Computed values

dielectric-dependent range-separated hybrid r2SCAN gives nitrogen occupying one selenium site in a single layer of 2H-WSe$_{2}$ in vacuum with both in-plane lattice constants expanded by 4% (remark: such values missed their lab check) a (0/+1) charge transition level above the VBM of 0.29 eV, a (0/+1) charge transition level below the CBM of 1.66 eV, a (+1/0) transition level referenced to vacuum of -5.55 eV, a (-1/0) charge transition level above the VBM of 1.16 eV, a (-1/0) charge transition level below the CBM of 0.79 eV and a (0/-1) transition level referenced to vacuum of -4.69 eV.
HSE06 on r2SCAN geometries gives Si-site Rh impurity at the Frank partial bounding an extrinsic stacking fault in cubic Si [No. 227] (Burgers vector 1/3⟨111⟩, line along ⟨110⟩, fault plane (111), core structure: 5/7 ring, with every atom fourfold, one defect per 15.4 Å of line) (remark: not checked against measurements) a stable q (core site, E$_{F}$ − E$_{V}$ = E$_{g}$/2) of 0.00 e, a thermodynamically stable defect charge state in bulk, midgap Fermi level of 1 e, a charge transition level ε(+1/0) at the dislocation core, relative to the bulk VBM of 0.38 eV, a charge transition level ε(0/-1) at the dislocation core, relative to the bulk VBM of 0.77 eV, an ε(+1/0) − E$_{VBM}$ in the bulk of 0.59 eV and an ε(0/-1) − E$_{VBM}$ in the bulk of 0.88 eV.